Calculated properties

* YRh2Si (space group Cmcm): r2SCAN ħω_p 3.46 eV, √⟨v_F²⟩ 4.48 ×10⁵ m/s, figure of merit ρ_0λ 19.7 ×10⁻¹⁶ Ω m², smallest principal plasma frequency 2.97 eV, largest principal plasma frequency 3.76 eV, ρλ along the most favorable axis 17.0 ×10⁻¹⁶ Ω m²
* HgZnS2 (space group P3m1): r2SCAN energy offset between the first and second valence bands 0.00 eV
* monoclinic InGaHfF₆ (space group C2, no. 5): r2SCAN density 4.45 g/cm³
* tetragonal ZrPtAu (space group I4mm, no. 107): r2SCAN ε″ (interband, 0.5 eV) 0.00, ε″ (interband, 0.75 eV) 0.39, ε″ (interband, 1 eV) 3.9, ε″ (interband, 1.25 eV) 9.3, ε″ (interband, 1.5 eV) 16, ε″ (interband, 2 eV) 11
* orthorhombic Y₆Au₅Zn (space group Cmmm, no. 65): r2SCAN calculated energy gap including spin-orbit interaction 0.00 eV
* monoclinic La₄SbSeS₂ (space group P2/m, no. 10): r2SCAN+rVV10 Re ε_r at 633 nm wavelength 2.6, ε″(633 nm) 2.9
* tetragonal Sr₂MgPt₇P₃ (space group I4̄m2, no. 119): r2SCAN strontium electric field gradient (V_zz) 2.00 ×10²¹ V/m², quadrupole asymmetry parameter for strontium 0.20, absolute value of the nuclear quadrupole coupling constant of strontium 14.8 MHz, maximum strontium nuclear quadrupole resonance (NQR) frequency 2.45 MHz, magnesium electric field gradient (V_zz) 0.02 ×10²¹ V/m²
* SrPb2Br6 (space group C2/m): r2SCAN+rVV10 average Bader volume of Sr 19.7 Å³, average Bader volume of Pb 25.2 Å³, average Bader volume of Br 39.1 Å³
* hexagonal Ti₅Co₃ (space group P6₃/mcm, no. 193): r2SCAN ΔH_f -0.18 eV/atom
* CaAgAu2Zn4 (space group R-3m): r2SCAN ΔH_f -0.27 eV/atom
* tetragonal Ni₂AuGa₂ (space group P4/mbm, no. 127): r2SCAN ΔH_f -0.25 eV/atom
* monoclinic Sr₂PdAl₂ (space group C2/c, no. 15): r2SCAN ħω_p 2.61 eV, √⟨v_F²⟩ 3.83 ×10⁵ m/s, figure of merit ρ_0λ 30.0 ×10⁻¹⁶ Ω m², smallest principal plasma frequency 2.03 eV, largest principal plasma frequency 3.31 eV, ρλ along the most favorable axis 19.9 ×10⁻¹⁶ Ω m²